Calculations on a sheet of Cr2I2ClBr3 with LDA yield a net moment of 0.75 μB/atom.

With PBE, we obtain for Cs2F6HgMn in Fm-3m a net moment of 0.30 μB/atom.

Calculations on Te4TiV in P2/m with LDA yield a net moment of 0.17 μB/atom.

Calculations on the (110) surface of CoCuAl in F-43m (5.9 Å film) with PBEsol (remark: doubtful) yield a net moment of 0.26 μB/atom.